First-principles data

With r2SCAN meta-GGA, we obtain for Ca at the Ga position (CaGa) in zinc blende GaAs (space group F-43m) (q = -1) (remark: such values missed their lab check; one k-point can split like atoms by about 0.3 eV) an initial-state As 3d core-level binding-energy shift relative to the perfect crystal, averaged over 4 atoms 2.7 Å from the defect center of -0.97 eV.